We ran PBE0-D3(BJ)//ωB97X-D3(BJ) on gaseous Ti(OtBu)3⁻ (singlet, anion of: tris(tert-butoxo)titanium) and found that its relative electronic energy of the triplet (singlet = 0) is 0.12 eV.